We ran B3LYP-D4/C-PCM with no outer waters on the [WO(C₂O₄)₃]²⁻ dianion in the aqueous phase (pentagonal bipyramidal, singlet, ligand bound by 6 carboxyl O; ligand, in any protonation state: oxalate) and found that its zero point energy E_ZP is 220.5 kJ mol⁻¹ and its CN of W is 7.